Calculations on MnCr(PO4)2 [P21/m] with r2SCAN, with a whole hole yield a full-core-hole (FCH) O 1s photoabsorption cross section at the lowest-energy peak of 0.380 Mb, a full-core-hole first-peak position in O 1s XAS of 532.74 eV, an O K-edge E0 (first inflection, FCH) of 530.9 eV and an energy of the strongest O K-edge peak (full core hole) of 537.1 eV.

Calculations on quadruple perovskite YCu₃Cr₄O₁₂ with r2SCAN, with a whole hole yield a full-core-hole (FCH) O 1s photoabsorption cross section at the lowest-energy peak of 0.696 Mb.

With r2SCAN, with a whole hole, we obtain for Ni₂SiO₄ spinel a full-core-hole (FCH) O 1s photoabsorption cross section at the lowest-energy peak of 0.459 Mb, a full-core-hole first-peak position in O 1s XAS of 531.82 eV, an O K-edge E0 (first inflection, FCH) of 531.4 eV and an energy of the strongest O K-edge peak (full core hole) of 536.4 eV.

Calculations on monoclinic CuMnO₃F [C2/m, monoclinic] with r2SCAN, with a whole hole yield a full-core-hole (FCH) O 1s photoabsorption cross section at the lowest-energy peak of 0.971 Mb.

Calculations on triclinic Cu₃Mo₂O₉ [P1̄, triclinic] with r2SCAN, with a whole hole yield a full-core-hole (FCH) O 1s photoabsorption cross section at the lowest-energy peak of 1.032 Mb, a full-core-hole first-peak position in O 1s XAS of 530.81 eV, an O K-edge E0 (first inflection, FCH) of 530.3 eV and an energy of the strongest O K-edge peak (full core hole) of 532.6 eV.

Calculations on triclinic Cr₅(PO₄)₄ [P1̄, triclinic] with r2SCAN, with a whole hole yield a full-core-hole (FCH) O 1s photoabsorption cross section at the lowest-energy peak of 1.737 Mb, a full-core-hole first-peak position in O 1s XAS of 537.44 eV, an O K-edge E0 (first inflection, FCH) of 532.2 eV and an energy of the strongest O K-edge peak (full core hole) of 537.4 eV.

Calculations on triclinic BaCrP₂O₇ [P1̄, triclinic] with r2SCAN, with a whole hole yield a full-core-hole (FCH) O 1s photoabsorption cross section at the lowest-energy peak of 1.610 Mb, a full-core-hole first-peak position in O 1s XAS of 536.5 eV, an O K-edge E0 (first inflection, FCH) of 534.1 eV and an energy of the strongest O K-edge peak (full core hole) of 536.5 eV.

Calculations on rhombohedral CoAl₃O₆ [R3, rhombohedral] with r2SCAN, with a whole hole yield a full-core-hole (FCH) O 1s photoabsorption cross section at the lowest-energy peak of 0.518 Mb, a full-core-hole first-peak position in O 1s XAS of 531.49 eV, an O K-edge E0 (first inflection, FCH) of 531.0 eV and an energy of the strongest O K-edge peak (full core hole) of 538.3 eV.

Calculations on orthorhombic MnGaO₃F [Imma, orthorhombic] with r2SCAN, with a whole hole yield a full-core-hole (FCH) O 1s photoabsorption cross section at the lowest-energy peak of 0.726 Mb, a full-core-hole first-peak position in O 1s XAS of 529.91 eV, an O K-edge E0 (first inflection, FCH) of 529.4 eV and an energy of the strongest O K-edge peak (full core hole) of 542.6 eV.

With r2SCAN, with a whole hole, we obtain for francisite-type YCu₃O₂(SeO₃)₂Cl a full-core-hole (FCH) O 1s photoabsorption cross section at the lowest-energy peak of 0.188 Mb, a full-core-hole first-peak position in O 1s XAS of 529.63 eV, an O K-edge E0 (first inflection, FCH) of 530.9 eV and an energy of the strongest O K-edge peak (full core hole) of 532.5 eV.